DFT results

- CuAu-ordered InGaSb2 [P-4m2]: DFT-LDA volume 31 Å^3/atom